Calculated properties

We ran revPBE on orthorhombic Ge1 Si2 Sn1 (Pmma) and found that its density of states N(E) averaged over approximately EF ± 0.2 eV is 0.106 states/eV per atom.